We ran PBE on the (021) surface of BaSi2 in Cmmm and found that its surface energy γ is 0.30 J/m2.
When Sn₅Nb₂ (101) in P4/mbm is calculated with r2SCAN+rVV10 (remark: perhaps lowered by a distortion), the surface energy γ is 0.65 J/m2.
When Co₂Mg₃O₆ (111) in C2/m (treated as non-magnetic) is calculated with r2SCAN, the surface energy γ is 1.79 J/m2.
We ran PBE on the (001) surface of Ba3Ca2LaSi3 in P4/nmm and found that its surface energy γ is 0.36 J/m2.
We ran r2SCAN+rVV10 on TlZr₂N MAX phase (10-13) and found that its surface energy γ is 1.76 J/m2.
We ran PBE on Rh₄CaBa (100) in F-43m (alternative termination) and found that its surface energy γ is 1.17 J/m2.
When the (101) surface of WMnB in Pnma is calculated with r2SCAN, the surface energy γ is 3.10 J/m2.
We ran r2SCAN on DyCaSi (112) in Pnma and found that its surface energy γ is 0.86 J/m2.